Computed values

| compound | symmetry | method | bandgap at T = 300 K calculated with r²SCAN+rVV10 [eV] |
|---|---|---|---|
| MgCd3Te4 | I-42m | r2SCAN | 1.47 |
| tetragonal AgCd2InS4 | No. 121 | r2SCAN | 0.96 |